According to LAK on r²SCAN geometries, an O atom (bonded to 3 In and 1 Zn; 3.17 Å from the defect) at interstitial H (charge -1; as a hydroxyl; nearest metals Zn at 2.2 Å, Ga at 2.2 Å, Ga at 2.6 Å, Zn at 2.8 Å and In at 3.1 Å) in amorphous form of InGaZnO4 (remark: such values missed their lab check; a learned potential made the glass; metals trap two of the electrons, and in HSE06 such forms are almost never as stable as charge +1; includes a lasting rearrangement of the glass; the sign means little, as η is near 1) has an electric quadrupole coupling constant C_Q of the O-17 nucleus of 3.78 MHz.